| Crystal | Space group | Theory | D(E) averaged from about 0.2 eV below to about 0.2 eV above E$_F$ [states/eV per atom] |
|---|---|---|---|
| Mo$_7$Nb | Im$\bar{3}$m, no. 229 | r²SCAN+SOC | 0.571 |